Simulation summary

Formula & Symmetry & Theory & Remark & Result \\
\hline
RuCu$_7$ & Fm$\bar{3}$m & hybrid DFT (HSE06) & - & mean density of states in a window of roughly ±0.2 eV centred on E$_F$ 0.352 states/eV per atom \\
ScAu$_4$In & Cmmm & HSE03 & - & mean density of states in a window of roughly ±0.2 eV centred on E$_F$ 0.280 states/eV per atom \\
AuNi$_{2}$ZnN & P4/mmm & DFT (PBEsol) & - & mean density of states in a window of roughly ±0.2 eV centred on E$_F$ 0.616 states/eV per atom; polycrystalline shear modulus in the Voigt-Reuss-Hill approximation 53.67 GPa; Hill Young's modulus E$_H$ 147.5 GPa; elastic stiffness coefficient c$_{11}$ 312.7 GPa; elastic stiffness coefficient c$_{12}$ 184.7 GPa; elastic stiffness coefficient c$_{13}$ 144.1 GPa \\
WRuAl$_2$ & Ama2 & mTASK & doubtful & mean density of states in a window of roughly ±0.2 eV centred on E$_F$ 0.456 states/eV per atom \\